Within r2SCAN+rVV10, the reaction Si-O + H2 → Si-H + H-O of one molecule with one Si-O bond in fluorosilicate glass (SiOF) with 7% F (modelled as Si36F8O68) (at one 1.62 Å bond picked for a low transition state, with the attacked Si bonded to 1 F and 3 O, and the leaving O to 2 Si at an angle of 122° to the bond) (remark: not checked against measurements; the glass is a bond-switching model) is found to have an initial-state energy (molecule next to the bond) referenced to the free gas and the bare glass of -0.06 eV.

The reaction Si-CH3 + H2O → Si-OH + CH4 of one molecule with one Si-CH3 bond in organosilicate glass (SiCOH) with one methyl group to three Si (modelled as Si30C10O55H30) (at one 1.83 Å bond picked as typical, with the attacked Si bonded to 3 O and 1 C, and the leaving C to 3 H and 1 Si at angles of 110°, 111° and 111° to the bond) was studied in r2SCAN on r2SCAN+rVV10 geometries (remark: not checked against measurements; the glass is a bond-switching model), where its initial-state energy (molecule next to the bond) referenced to the free gas and the bare glass equals -0.34 eV.

Within PBE0-D3(BJ) on r2SCAN+rVV10 geometries, the reaction Si-H + H2O → Si-OH + H2 of one molecule with one Si-H bond in hydrogenated amorphous silicon nitride (a-SiN:H, 20 at.% H, Si44N62H26 supercell) (cleavage of one 1.48 Å bond chosen for a low-lying transition state, between an attacked Si bonded to 1 H and 3 N and a leaving H bonded to 1 Si) (remark: not checked against measurements; the glass is a bond-switching model) is found to have an initial-state energy (molecule next to the bond) referenced to the free gas and the bare glass of -0.76 eV.

Within PBE0-D3(BJ) on r2SCAN+rVV10 geometries, the reaction Si-O + HF → Si-F + H-O of one molecule with one Si-O bond in amorphous SiO2 with one OH group to six Si (modelled as Si36O75H6) (at one 1.64 Å bond picked for a low transition state, with the attacked Si bonded to 4 O, and the leaving O to 2 Si at an angle of 120° to the bond) (remark: not checked against measurements; the glass is a bond-switching model; counted from a lower form of the glass) is found to have an initial-state energy (molecule next to the bond) referenced to the free gas and the bare glass of -0.42 eV.

The reaction Si-C + H2S → Si-SH + H-C of one molecule with one Si-C bond in amorphous hydrogenated silicon carbonitride (a-SiCN:H) containing 39 at.% hydrogen (Si36N22C28H54 model) (at one 1.89 Å bond picked for a low transition state and for a low product, with the attacked Si bonded to 1 H, 1 N and 2 C, and the leaving C to 1 H and 3 Si at angles of 90°, 110° and 146° to the bond) was studied in r2SCAN+rVV10 (remark: not checked against measurements; the glass is a bond-switching model), where its initial-state energy (molecule next to the bond) referenced to the free gas and the bare glass equals -0.46 eV.

Within PBE0-D3(BJ) on r2SCAN+rVV10 geometries, the reaction Si-CH3 + HCl → Si-Cl + CH4 of one molecule with one Si-CH3 bond in hydrogenated amorphous SiC with 42 atomic percent hydrogen (simulated as Si40C44H60) (attack at Si in 4-fold C coordination, breaking a typical 1.89 Å bond to C, which has 3 H and 1 Si nearest neighbors and bond angles of 111°, 111° and 112° with that bond) (remark: not checked against measurements; the glass is a bond-switching model) is found to have an initial-state energy (molecule next to the bond) referenced to the free gas and the bare glass of 0.59 eV.

The reaction Si-O + HF → Si-F + H-O of one molecule with one Si-O bond in organosilicate glass (SiCOH) with CH2 as a quarter of its bridges (modelled as Si32C16O48H32) (at one 1.62 Å bond picked for a low transition state, with the attacked Si bonded to 3 O and 1 C, and the leaving O to 2 Si at an angle of 127° to the bond) was studied in r2SCAN+rVV10 (remark: not checked against measurements; the glass is a bond-switching model), where its initial-state energy (molecule next to the bond) referenced to the free gas and the bare glass equals -0.59 eV.

The reaction Si-O + HF → Si-F + H-O of one molecule with one Si-O bond in borophosphosilicate glass with three B and two P to 14 Si (modelled as Si28B6P4O75) (at one 1.61 Å bond picked for a low product, with the attacked Si bonded to 4 O, and the leaving O to 1 B and 1 Si at an angle of 130° to the bond) was studied in r2SCAN on r2SCAN+rVV10 geometries (remark: not checked against measurements; the glass is a bond-switching model), where its initial-state energy (molecule next to the bond) referenced to the free gas and the bare glass equals -0.17 eV.

Within rev-vdW-DF2 on r2SCAN+rVV10 geometries, the reaction Si-O + H2O → Si-OH + H-O of one molecule with one Si-O bond in phosphosilicate glass (P/Si molar ratio 0.125, simulated as Si32P4O74) (one representative site, d(Si–O) = 1.62 Å, ∠Si–O–Si = 148°, attacked Si bound to 4 O, leaving O to 2 Si) (remark: not checked against measurements; the glass is a bond-switching model) is found to have an initial-state energy (molecule next to the bond) referenced to the free gas and the bare glass of -0.12 eV.

Within r2SCAN+rVV10, the reaction Si-O + NH3 → Si-NH2 + H-O of one molecule with one Si-O bond in amorphous Si40O70 (SiOₓ, x = 1.75) (at one Si–O bond taken as typical, 1.63 Å long and at 144° to the leaving atom's other bond, attacked Si coordinated to 3 O and 1 Si, leaving O to 2 Si) (remark: not checked against measurements; the glass is a bond-switching model) is found to have an initial-state energy (molecule next to the bond) referenced to the free gas and the bare glass of -0.56 eV.

The reaction Al-O + CH3OH → Al-OCH3 + H-O of one molecule with one Al-O bond in Al2O3 (amorphous) (one typical site with d(Al–O) = 1.81 Å, CN(attacked Al) = 4 O, CN(leaving O) = 4 Al, ∠Al–O–Al = 105°, 106° and 109° to this bond) was studied in r2SCAN+rVV10 (remark: not checked against measurements; a learned potential made the glass; other bonds change too; the search is unsure in glasses with a metal; includes a lasting rearrangement of the glass), where its initial-state energy (molecule next to the bond) referenced to the free gas and the bare glass equals 3.59 eV.

Within PBE0-D3(BJ) on r2SCAN+rVV10 geometries, the reaction Si-O + H2O → Si-OH + H-O of one molecule with one Si-O bond in amorphous SiO2 of low density (at one 1.61 Å bond picked as typical, with the attacked Si bonded to 4 O, and the leaving O to 2 Si at an angle of 146° to the bond) (remark: not checked against measurements; the glass is a bond-switching model) is found to have an initial-state energy (molecule next to the bond) referenced to the free gas and the bare glass of -0.35 eV.

Within PBE0-D3(BJ) on r2SCAN+rVV10 geometries, the reaction B-C + H2O → B-OH + H-C of one molecule with one B-C bond in amorphous SiBCN containing 8 atomic percent hydrogen (modeled as Si28B24N54C8H10) (one representative bond, d(B–C) = 1.55 Å, attacked B bound to 2 N + 1 C, leaving C to 2 B + 2 Si, angles to the bond at C = 99°, 111°, 118°) (remark: not checked against measurements; the glass is a bond-switching model; this glass's gap and easiest reactions may be those of defects) is found to have an initial-state energy (molecule next to the bond) referenced to the free gas and the bare glass of -0.58 eV.

Within r2SCAN+rVV10, the reaction Ge-S + HF → Ge-F + H-S of one molecule with one Ge-S bond in GeS2 (amorphous) (one site chosen for a low-lying TS, d(Ge–S) = 2.25 Å, ∠Ge–S–Ge = 104°, 4 S on the attacked Ge, 2 Ge on the leaving S) (remark: not checked against measurements; a learned potential made the glass; other bonds change too; includes a lasting rearrangement of the glass) is found to have an initial-state energy (molecule next to the bond) referenced to the free gas and the bare glass of -0.18 eV.

The reaction Si-O + H2 → Si-H + H-O of one molecule with one Si-O bond in carbon-doped oxide (SiCOH) with two CH3 for every three Si (amorphous Si27C18O45H54 model) (scissile bond of 1.64 Å chosen to give a low-energy transition structure, attacked Si center bearing 3 O and 1 C, departing O 2-fold coordinated by Si with a bond angle of 127°) was studied in r2SCAN on r2SCAN+rVV10 geometries (remark: not checked against measurements; the glass is a bond-switching model), where its initial-state energy (molecule next to the bond) referenced to the free gas and the bare glass equals 0.13 eV.

Within r2SCAN on r2SCAN+rVV10 geometries, the reaction In-O + H2O → In-OH + H-O of one molecule with one In-O bond in amorphous InGaZnO4 (at one 2.27 Å bond picked as typical, with the attacked In bonded to 6 O, and the leaving O to 2 Ga, 1 Zn and 1 In at angles of 95°, 96° and 96° to the bond) (remark: not checked against measurements; a learned potential made the glass; other bonds change too; the search is unsure in glasses with a metal) is found to have an initial-state energy (molecule next to the bond) referenced to the free gas and the bare glass of 0.46 eV.

The reaction Si-N + H2O → Si-OH + H-N of one molecule with one Si-N bond in amorphous SiOCN containing 11 atomic percent hydrogen (modeled as Si40O40N18C10H14) (one site chosen for a low-lying product: 1.75 Å bond, attacked Si with 2 O and 2 N neighbors, leaving N with 3 Si neighbors, angles to the bond 125° and 126°) was studied in r2SCAN+rVV10 (remark: not checked against measurements; the glass is a bond-switching model), where its initial-state energy (molecule next to the bond) referenced to the free gas and the bare glass equals -0.68 eV.

The reaction Si-N + NH3 → Si-NH2 + H-N of one molecule with one Si-N bond in Si2N2O (amorphous) (for one representative 1.75 Å Si–N bond, attacked Si coordinated by 4 N, leaving N by 3 Si, at 90° and 151° to the breaking bond) was studied in PBE0-D3(BJ) on r2SCAN+rVV10 geometries (remark: not checked against measurements; a learned potential made the glass; other bonds change too), where its initial-state energy (molecule next to the bond) referenced to the free gas and the bare glass equals 0.36 eV.

The reaction Si-N + HF → Si-F + H-N of one molecule with one Si-N bond in Si4O5N2 (amorphous) (N bound to 3 Si is displaced from Si with 2 O and 2 N ligands, at a single representative 1.73 Å bond forming Si–N–Si angles of 107° and 129°) was studied in r2SCAN+rVV10 (remark: not checked against measurements; a learned potential made the glass), where its initial-state energy (molecule next to the bond) referenced to the free gas and the bare glass equals -0.47 eV.

Within r2SCAN on r2SCAN+rVV10 geometries, the reaction Si-C + H2 → Si-H + H-C of one molecule with one Si-C bond in silicon oxycarbide (amorphous, 9 at% C, 0 at% H, model formula Si42C10O64) (one typical bond, r(Si–C) = 1.92 Å, CN(attacked Si) = 2 O + 2 C, CN(leaving C) = 4 Si, θ at C = 100°, 110°, 113° relative to the bond) (remark: not checked against measurements; the glass is a bond-switching model) is found to have an initial-state energy (molecule next to the bond) referenced to the free gas and the bare glass of 1.55 eV.

Within r2SCAN on r2SCAN+rVV10 geometries, the reaction Si-C + NH3 → Si-NH2 + H-C of one molecule with one Si-C bond in amorphous hydrogenated silicon carbonitride (a-SiCN:H) containing 21 at.% hydrogen (Si46N32C26H28 model) (one typical bond, r(Si–C) = 1.91 Å, CN(attacked Si) = 2 N + 2 C, CN(leaving C) = 4 Si, θ at C = 98°, 118°, 137° relative to the bond) (remark: not checked against measurements; the glass is a bond-switching model; this glass's gap and easiest reactions may be those of defects) is found to have an initial-state energy (molecule next to the bond) referenced to the free gas and the bare glass of -0.26 eV.

The reaction Ta-O + H2 → Ta-H + H-O of one molecule with one Ta-O bond in Ta2O5 (amorphous) (one site chosen for a low-lying TS, d(Ta–O) = 1.92 Å, ∠Ta–O–Ta = 132°, 5 O on the attacked Ta, 2 Ta on the leaving O) was studied in rev-vdW-DF2 on r2SCAN+rVV10 geometries (remark: not checked against measurements; a learned potential made the glass; the search is unsure in glasses with a metal), where its initial-state energy (molecule next to the bond) referenced to the free gas and the bare glass equals 0.24 eV.

Within rev-vdW-DF2 on r2SCAN+rVV10 geometries, the reaction Zr-O + HCl → Zr-Cl + H-O of one molecule with one Zr-O bond in amorphous ZrO2 (at one 2 Å bond picked for a low transition state, with the attacked Zr bonded to 6 O, and the leaving O to 2 Zr at an angle of 146° to the bond) (remark: not checked against measurements; a learned potential made the glass; other bonds change too; the search is unsure in glasses with a metal) is found to have an initial-state energy (molecule next to the bond) referenced to the free gas and the bare glass of 0.90 eV.

Within rev-vdW-DF2 on r2SCAN+rVV10 geometries, the reaction Si-O + H2O → Si-OH + H-O of one molecule with one Si-O bond in MgSiO3 (amorphous) (one representative site, d(Si–O) = 1.62 Å, ∠Si–O–Si = 122°, attacked Si bound to 4 O, leaving O to 2 Si) (remark: not checked against measurements; a learned potential made the glass; other bonds change too; the search is unsure in glasses with a metal) is found to have an initial-state energy (molecule next to the bond) referenced to the free gas and the bare glass of -0.72 eV.

Within rev-vdW-DF2 on r2SCAN+rVV10 geometries, the reaction La-O + H2O → La-OH + H-O of one molecule with one La-O bond in La2Si2O7 (amorphous) (at one representative 2.43 Å La–O bond, attacked La coordinated by 8 O, leaving O by 1 Si and 2 La at 108° and 157° to that bond) (remark: not checked against measurements; a learned potential made the glass; other bonds change too; the search is unsure in glasses with a metal) is found to have an initial-state energy (molecule next to the bond) referenced to the free gas and the bare glass of 0.20 eV.

Within PBE0-D3(BJ) on r2SCAN+rVV10 geometries, the reaction Si-O + HCl → Si-Cl + H-O of one molecule with one Si-O bond in organosilica glass (SiCOH) with equimolar CH3 and Si (model composition Si22C22O33H66) (attack at the Si of one SiO3C1 unit, 1.63 Å bond taken as typical, leaving O shared by 2 Si with a bridging angle of 133°) (remark: not checked against measurements; the glass is a bond-switching model) is found to have an initial-state energy (molecule next to the bond) referenced to the free gas and the bare glass of -0.01 eV.

Within PBE0-D3(BJ) on r2SCAN+rVV10 geometries, the reaction Si-Si + H2O → Si-OH + H-Si of one molecule with one Si-Si bond in silicon-rich hydrogenated amorphous silicon nitride (SiN:H) with 13% H (modelled as Si52N56H16) (at one 2.26 Å bond picked for a low transition state, with the attacked Si bonded to 3 N and 1 Si, and the leaving Si to 3 N and 1 Si at angles of 96°, 109° and 122° to the bond) (remark: not checked against measurements; the glass is a bond-switching model) is found to have an initial-state energy (molecule next to the bond) referenced to the free gas and the bare glass of -0.56 eV.

Within r2SCAN+rVV10, the reaction Hf-O + H2O → Hf-OH + H-O of one molecule with one Hf-O bond in HfSiO4 (amorphous) (at one representative 2.24 Å Hf–O bond, attacked Hf coordinated by 6 O, leaving O by 1 Si and 2 Hf at 104° and 127° to that bond) (remark: not checked against measurements; a learned potential made the glass; other bonds change too; the search is unsure in glasses with a metal) is found to have an initial-state energy (molecule next to the bond) referenced to the free gas and the bare glass of -0.89 eV.

The reaction Al-O + H2O → Al-OH + H-O of one molecule with one Al-O bond in HfAl2O5 (amorphous) (one representative site: d(Al–O) = 1.75 Å, attacked Al neighbors 4 O, leaving O neighbors 1 Al + 2 Hf, ∠Al–O–X = 96°, 126° from this bond) was studied in PBE0-D3(BJ) on r2SCAN+rVV10 geometries (remark: not checked against measurements; a learned potential made the glass; other bonds change too; the search is unsure in glasses with a metal; includes a lasting rearrangement of the glass), where its initial-state energy (molecule next to the bond) referenced to the free gas and the bare glass equals 0.66 eV.

The reaction Si-N + H2S → Si-SH + H-N of one molecule with one Si-N bond in Si3N4 (amorphous) (for one representative 1.81 Å Si–N bond, attacked Si coordinated by 4 N, leaving N by 3 Si, at 114° and 125° to the breaking bond) was studied in rev-vdW-DF2 on r2SCAN+rVV10 geometries (remark: not checked against measurements; a learned potential made the glass; other bonds change too), where its initial-state energy (molecule next to the bond) referenced to the free gas and the bare glass equals 3.58 eV.